DFT results

compound  method  remark  forward activation barrier from the adsorbed reactant [eV]  transition-state energy relative to the gas-phase reactant [eV]
the reaction AlI* → Al* + I* on Mo(321)  RPBE//rev-vdW-DF2  -  0.07  -3.33
H loss from SiH2I2* to give SiHI2* and H* on the Si-terminated (210) facet of TiSi (axis convention b < c < a)  RPBE//rev-vdW-DF2  it probably has a faster way to split  0.17  -0.60